| Formula | Space group | Functional | Remark | Top optical phonon [cm-1] |
|---|---|---|---|---|
| hcp La | P6$_{3}$/mmc, No. 194 | GGA-PBE | without LO-TO splitting | 86 |
| α-Ti | P63/mmc | vdW-DF-cx | without LO-TO splitting | 193 |